Calculated properties

DFT-r2SCAN predicts that Mg₂FeCl₆ (#225) has a density of states within about 0.2 eV of the Fermi level of 0.587 states/eV per atom, a spin polarisation near the Fermi level of -84.47 % and a largest spin moment on one atom of 3.773 μB.